monoclinic Y<sub>4</sub>N<sub>2</sub>S<sub>2</sub>Se (C2/m, monoclinic) by PET-OMat-S (machine-learned potential) → lowest Γ-point phonon frequency excluding acoustic modes (imaginary reported as negative) 95.21 1/cm
hexagonal Sc<sub>2</sub>PBi (P6<sub>3</sub>/mmc, hexagonal) by HISS → V/N 22.5 A^3/atom
rhombohedral SrCaNBr (R-3m, rhombohedral), on the lattice of SrCaNI by HSE → computed band gap 2.81 eV
tetragonal Zr<sub>2</sub>NiAl<sub>8</sub> intermetallic (P4/mmm, tetragonal) by HSEsol → V/N 16.1 A^3/atom
monoclinic CaH<sub>4</sub>O<sub>2</sub>Br<sub>2</sub> (C2/m, monoclinic) by vdW-DF-cx → lowest Γ-point phonon frequency excluding acoustic modes (imaginary reported as negative) 30.49 1/cm
cubic FeOsRhGe (iron osmium rhodium germanide) (F-43m, cubic) by LDA (VWN) → electronic DOS in a window of about ±0.2 eV centered on the Fermi energy 0.972 states/eV per atom, ⟨v<sub>F</sub>⟩ 2.374 10⁵ m/s, spin polarization around the Fermi energy -42.58 %, largest on-site spin moment 2.827 μ_B
orthorhombic Mo<sub>4</sub>Cu<sub>3</sub>Pt intermetallic (Fmm2, orthorhombic), on the lattice of Mo4Ir3Pt by r²SCAN → average nearest-neighbour interatomic distance 2.661 Å, mean bond length between the Cu site and its 12 nearest neighbours 2.753 Å
Sr2ZnAgP2 (P-6m2) by DFT-LDA (remark: doubtful: it includes the strain energy of another functional's geometry) → enthalpy of formation -0.73 eV/atom
tetragonal CaPbO<sub>2</sub>S (P4mm, tetragonal) by MACE-MPA-0 (machine-learned potential) (remark: without LO-TO splitting) → highest optical phonon frequency at Γ 406 1/cm
LaYP2 (P4/mmm) by r²SCAN → computed band gap 0.00 eV
CsRbPdH4 (Pmmm) by N12 → V/N 22.6 A^3/atom
cubic Na<sub>2</sub>OsZnC<sub>6</sub>N<sub>6</sub> (Fm-3m, cubic) by r²SCAN → V/N 18.6 A^3/atom
NiAs-type MgSe, -1.5% biaxial strain in the (0001) plane by GGA-PBEsol → lowest Γ-point phonon frequency excluding acoustic modes (imaginary reported as negative) 128.5 1/cm, mean κ<sub>lat</sub> (T = 300 K) 6.147 W/(m·K), phonon thermal conductivity κ<sub>ph</sub> in the plane normal to c at 300 K 5.360 W/(m·K), lattice contribution to the c-axis thermal conductivity at 300 K 7.719 W/(m·K), isotopically pure lattice thermal conductivity κ<sub>pure</sub> at 300 K, averaged over x, y and z 6.376 W/(m·K)
rhombohedral CdBe<sub>3</sub>STe<sub>3</sub> (R3m, rhombohedral) by r²SCAN → ρ<sub>calc</sub> 4.951 g/cc, average nearest-neighbour interatomic distance 2.350 Å, cell length a 8.032 Å, c-axis lattice parameter 9.984 Å, mean bond length between the Be site and its 4 nearest neighbours 2.417 Å
orthorhombic GaAl<sub>2</sub>P<sub>3</sub> (gallium aluminum phosphide) (Imm2, orthorhombic), +3% biaxial strain in the (001) plane by r²SCAN → V/N 21.0 A^3/atom
cubic TiNiCuAl intermetallic (F-43m, cubic), at 8 GPa by HSE → computed band gap 0.00 eV